First-principles data

Hg3Mg3S4Se2 in P3m1, trigonal / PBEsol (remark: without LO-TO splitting) / highest-frequency Γ mode without LO–TO splitting 360 cm⁻¹
CoMgGe in P4/nmm, tetragonal, +1.5% biaxial strain in the (001) plane, other dimensions held / optPBE-vdW (remark: without LO-TO splitting) / highest-frequency Γ mode without LO–TO splitting 266 cm⁻¹
NbCoPb in F-43m, on the lattice of NbIrPb / PET-OMat-S (machine-learned potential) (remark: without LO-TO splitting) / highest-frequency Γ mode without LO–TO splitting 177 cm⁻¹
RePt5 in Cmmm / r2SCAN (remark: without LO-TO splitting) / highest-frequency Γ mode without LO–TO splitting 188 cm⁻¹